A N$_{\mathrm{O}}$-N$_{\mathrm{O}}$ pair in rutile tin dioxide (charge -1, spin 1/2, about Cs symmetry, nucleus: Sn with 6 O at 2.04 to 2.07 Å, 4.7 Å from the atom with the most spin) was studied in hybrid DFT (HSE06) (remark: the isotropic part lacks core polarization), where its A(¹¹⁹Sn) principal value (smallest in magnitude) equals 22.0 MHz, its intermediate-magnitude principal component of the tin-119 hyperfine interaction equals 22.1 MHz and its tin-119 hyperfine tensor eigenvalue with the largest absolute value equals 23.9 MHz.